First-principles data

According to r²SCAN, VCo7 in P-6m2 (remark: doubtful) has a lattice constant a of 4.994 Å and a lattice constant c of 4.020 Å.

According to HSE06, NaFeSe2O8 in #12 has a calculated widest gap near the Fermi level of 3.292 eV, a calculated gap between filled and empty levels of 3.292 eV and a largest spin moment on one atom of 4.198 μB.

At the r²SCAN+rVV10 level, a sheet of GeSb2Te4 in Pbam (2 layers) shows an ionization potential of 4.37 eV.

According to HSE06, a neutral Sc-on-Cu antisite in Ba3Sc2Cu2O5S2 in I4/mmm (28-atom cell, from the pure elements) (remark: doubtful: it includes the strain energy of another functional's geometry) has a defect formation energy of 0.65 eV.